Calculated properties

initially bare Nb(110), after adsorbing 6.5 N per nm², 0.92 nm² cell by r²SCAN+rVV10 (remark: a rebuilt layer, which a real surface needn't reach; from a provisional projection) -> average N–Nb ICOHP of added N bonded to 5 Nb -3.94 eV, ICOBI bond index of the N–Nb bonds, averaged over added N with Nb coordination number 5 0.55